formula; symmetry; case; functional; remark; result; measured
L11 PtCu; -; (0001)-plane biaxial strain: +1%; PET-MAD-S 1.6 (machine-learned potential); -; "energy relative to the unstrained cell 2.869 meV/atom; mean in-plane stress, positive in tension 3.316 GPa"; -
InGe2GaSe5; P3m1; -; rVV10; -; "density 5.505 g/cm³; mean distance to the nearest neighbour 2.740 Å; lattice constant a 3.986 Å; lattice constant c 15.89 Å; mean distance from the In site to its 6 nearest neighbours 2.838 Å"; -
ordered Hf₀.₂₅Zr₀.₇₅O₂; #25; +3% biaxial (001) strain at constant perpendicular cell length; DFT-PBE; -; calculated smallest direct gap 3.740 eV; -
Fe₂SiSn₂; #64; -; DFT-PBE; -; net moment 0.7 μB/atom; -
ordered CdS₀.₅Te₀.₅; #8; -; DFT (LDA); doubtful: it includes the strain energy of another functional's geometry; energy of formation -0.5 eV/atom; -
HfNbZrTiO8; I-4; +3.6% biaxial strain in the (001) plane, other dimensions held; SevenNet-l3i5 (machine-learned potential); -; "energy relative to the unstrained cell 42.00 meV/atom; mean in-plane stress, positive in tension 15.44 GPa"; -
WMo₂ReS₈; #156; -; PBE+D3(BJ); -; density of states within about 0.4 eV of the Fermi level 0.256 states/eV per atom; -
GaAlAsSb; R3m; -; DFT-r2SCAN; doubtful: it includes the strain energy of another functional's geometry; energy of formation -0.4 eV/atom; -
ordered Hf₀.₅Zr₀.₅O₂; #50; +2% biaxial (100) strain at constant perpendicular cell length; DFT-PBE; -; calculated smallest direct gap 4.313 eV; -
SrTi₂HfO₆; #44; -; DFT-PBEsol; -; volume 12 Å³/atom; -
Hf₂VC₃; #12; ε_[010] = +2%, uniaxial; DFT-PBE; -; volume 12 Å³/atom; -
TlAlP2; R3m; -; DFT-PBEsol; -; calculated smallest direct gap 0.456 eV; -
PbCaTi₂O₆; #160; -; MS2; -; calculated band gap 2.7 eV; -
ReO3-type tungstic oxide; -; ε_[001] = -2%, uniaxial; DFT-PBEsol; without LO-TO splitting; top optical phonon 668 cm-1; -
GaAlSb2; P3m1; +0.75% uniaxial strain along [11-20]; DFT-PBEsol; -; mean transverse strain -0.176 %; -
Cu₁₂Sn₂SiGe; #42; -3% biaxial (010) strain at constant perpendicular cell length; DFT-PBE; doubtful; energy relative to the unstrained cell 23.48 meV/atom; -
sphalerite (zinc(II) sulfide); -; ε_[001] = +1.6%, uniaxial; Stillinger-Weber (force field); -; "energy relative to the unstrained cell 0.817 meV/atom; uniaxial stress, positive in tension 0.831 GPa"; -
InBPSb; #160; at p = 3 GPa; PBE+D3(BJ); -; calculated smallest direct gap 0.803 eV; -
delta-tungsten mononitride; #187; -; LAK; -; "density of states within about 0.2 eV of the Fermi level 0.504 states/eV per atom; mean Fermi velocity 7.174 10⁵ m/s"; -
TiMoN₂; #194; -; DFT-PBE; -; "lattice constant a 2.862 Å; lattice constant c 11.17 Å; density 7.200 g/cm³; mean distance to the nearest neighbour 2.154 Å; shortest distance from N to its first shell of neighbours 2.145 Å; longest distance from N to its first shell of neighbours 2.182 Å"; -
NaBiO₂; #166; -; SevenNet-0 (machine-learned potential); without LO-TO splitting; top optical phonon 392 cm-1; -
HfNb₄C₅; #166; (0001)-plane biaxial strain: +1.2%; vdW-DF-C09; doubtful; density of states within about 0.2 eV of the Fermi level 0.244 states/eV per atom; -
Bi₃SbTe₆; -; sheet, -1.2% uniaxial strain along the shortest lattice vector; DFT-PBE; -; electron affinity 4.4 eV; -
alpha-trisilicon tetranitride; -; ε_[112̄0] = +2.4%, uniaxial; PET-MAD-S 1.6 (machine-learned potential); -; "energy relative to the unstrained cell 6.371 meV/atom; uniaxial stress, positive in tension 8.164 GPa"; -
titania; #152; -; DFT (LDA); doubtful; hole mass (harmonic mean over directions) 1.604 m_e; TiO2 (anatase, I41/amd): hole mass 0.8 m_e
NbZrO₄; #115; (110)-plane biaxial strain: -1.5%; DFT-PBE; -; "density of states within about 0.2 eV of the Fermi level 0.645 states/eV per atom; energy relative to the unstrained cell 5.573 meV/atom; mean in-plane stress, positive in tension -5.397 GPa"; -
Ni2RhAl3; P4/mmm; on the lattice of Ir2RhAl3; DFT-PBE; -; "mean distance to the nearest neighbour 2.598 Å; mean distance from the Ni site to its 8 nearest neighbours 2.587 Å"; -
Y₂TaNO₈; #8; -; HSEsol; -; calculated smallest direct gap 1.047 eV; -
AuAl; #166; -; PBE+D4; -; calculated band gap 0.0 eV; AuAl (phase not stated): band gap 0 eV (metallic, no gap)
K₂AgFeF₆; #225; -; DFT (LDA); -; net moment 0.5 μB/atom; -
Hg₂Cd₂SeSTe₂; #25; -; Stillinger-Weber (force field); -; lowest optical phonon at the zone centre (negative if imaginary) 29.16 cm⁻¹; -
cubic perovskite BaMoO3; Pm-3m; -; DFT-PBE; -; density of states within about 0.2 eV of the Fermi level 0.373 states/eV per atom; -